Calculated properties

Ge7Si [P3m1, trigonal] / PET-OMAD-S (machine-learned potential) / atomic volume 22.4 A^3/atom
KLiTa2S6 [R3] / DFT-PBE / atomic volume 21.6 A^3/atom